Crystal, Symmetry, Theory, Result
Ga₂RuLa, P2₁/m, DFT (r2SCAN), per-atom electron population of the occupied Ga(4s) states 1.0; occupied Ga 4s band centre relative to EF -6.80 eV; per-atom electron population of the occupied Ga(4p) states 2.0; occupied Ga 4p band centre relative to EF -2.96 eV
Ga₃ZnHf₂, Cmmm, DFT (r2SCAN), per-atom electron population of the occupied Hf(5d) states 3.3; occupied Hf 5d band centre relative to EF -2.40 eV; per-atom electron population of the occupied Zn(3d) states 9.9; occupied Zn 3d band centre relative to EF -7.63 eV; per-atom electron population of the occupied Ga(4s) states 1.1; occupied Ga 4s band centre relative to EF -6.82 eV
GaAgV₄C₂, P6̄m2, DFT (r2SCAN), per-atom electron population of the occupied V(3d) states 3.9; occupied V 3d band centre relative to EF -2.56 eV; per-atom electron population of the occupied Ag(4d) states 9.8; occupied Ag 4d band centre relative to EF -5.06 eV; per-atom electron population of the occupied Ga(4s) states 1.2; occupied Ga 4s band centre relative to EF -6.61 eV
ThRh2Ga, P63/mmc, DFT (r2SCAN), per-atom electron population of the occupied Th(6d) states 2.6; occupied Th 6d band centre relative to EF -2.74 eV; per-atom electron population of the occupied Th(5f) states 0.6; occupied Th 5f band centre relative to EF -2.11 eV; per-atom electron population of the occupied Rh(4d) states 8.3; occupied Rh 4d band centre relative to EF -2.54 eV
Pd₂FeTe₆, C2/m, r²SCAN+rVV10, per-atom electron population of the occupied Fe(3d) states 6.6; occupied Fe 3d band centre relative to EF -3.00 eV; per-atom electron population of the occupied Pd(4d) states 9.1; occupied Pd 4d band centre relative to EF -3.89 eV; per-atom electron population of the occupied Te(5s) states 1.9; occupied Te 5s band centre relative to EF -11.68 eV
AuBa₂O₃, Cmcm, DFT (r2SCAN), per-atom electron population of the occupied Ba(5p) states 5.9; centre of gravity of the occupied Ba 5p states with respect to the top of the valence band -11.23 eV; per-atom electron population of the occupied Au(5d) states 9.1; centre of gravity of the occupied Au 5d states with respect to the top of the valence band -3.34 eV; per-atom electron population of the occupied O(2p) states 5.3; centre of gravity of the occupied O 2p states with respect to the top of the valence band -1.91 eV
GaScZnO₄, Imma, DFT (r2SCAN), per-atom electron population of the occupied Ga(4p) states 0.7; centre of gravity of the occupied Ga 4p states with respect to the top of the valence band -3.35 eV; per-atom electron population of the occupied O(2p) states 5.1; centre of gravity of the occupied O 2p states with respect to the top of the valence band -2.09 eV
Sc₂LiSbO₆, R3, DFT (r2SCAN), per-atom electron population of the occupied O(2p) states 5.0; centre of gravity of the occupied O 2p states with respect to the top of the valence band -1.57 eV
Al₂Ni₃La, P6/mmm, DFT (r2SCAN), per-atom electron population of the occupied La(5d) states 2.4; occupied La 5d band centre relative to EF -2.69 eV; per-atom electron population of the occupied La(4f) states 0.2; occupied La 4f band centre relative to EF -1.96 eV; per-atom electron population of the occupied Ni(3d) states 8.9; occupied Ni 3d band centre relative to EF -2.11 eV
LaRh2GaSb, P4/nmm, DFT (r2SCAN), per-atom electron population of the occupied La(5d) states 2.1; occupied La 5d band centre relative to EF -2.52 eV; per-atom electron population of the occupied La(4f) states 0.2; occupied La 4f band centre relative to EF -1.80 eV; per-atom electron population of the occupied Rh(4d) states 8.4; occupied Rh 4d band centre relative to EF -2.59 eV
PbUTaS6, P-31c, r²SCAN+rVV10, per-atom electron population of the occupied Pb(6s) states 1.9; centre of gravity of the occupied Pb 6s states with respect to the top of the valence band -7.39 eV; per-atom electron population of the occupied Pb(6p) states 1.4; per-atom electron population of the occupied U(6d) states 2.6; per-atom electron population of the occupied U(5f) states 2.8; centre of gravity of the occupied U 5f states with respect to the top of the valence band -1.32 eV
MnNi3Ga, C2/c, DFT (r2SCAN), per-atom electron population of the occupied Ga(4p) states 2.8; occupied Ga 4p band centre relative to EF -4.09 eV
TiNiB4, P6/mmm, DFT (r2SCAN), per-atom electron population of the occupied Ti(3d) states 2.9; occupied Ti 3d band centre relative to EF -3.81 eV; per-atom electron population of the occupied Ni(3d) states 8.7; occupied Ni 3d band centre relative to EF -3.00 eV; per-atom electron population of the occupied B(2p) states 2.6; occupied B 2p band centre relative to EF -5.91 eV
LiSi₂N₃, Cmc2₁, DFT (r2SCAN), per-atom electron population of the occupied Si(3p) states 1.1; centre of gravity of the occupied Si 3p states with respect to the top of the valence band -4.82 eV; per-atom electron population of the occupied N(2p) states 4.6; centre of gravity of the occupied N 2p states with respect to the top of the valence band -3.24 eV
InNaI₂, R3m, r²SCAN+rVV10, per-atom electron population of the occupied In(5s) states 1.9; centre of gravity of the occupied In 5s states with respect to the top of the valence band -2.98 eV; per-atom electron population of the occupied In(5p) states 0.9; per-atom electron population of the occupied I(5p) states 5.5; centre of gravity of the occupied I 5p states with respect to the top of the valence band -2.11 eV
AgSc₃O, Pm3̄m, DFT (r2SCAN), per-atom electron population of the occupied Sc(3d) states 1.8; occupied Sc 3d band centre relative to EF -1.52 eV; per-atom electron population of the occupied Ag(4d) states 9.7; occupied Ag 4d band centre relative to EF -4.74 eV; per-atom electron population of the occupied O(2p) states 4.9; occupied O 2p band centre relative to EF -6.86 eV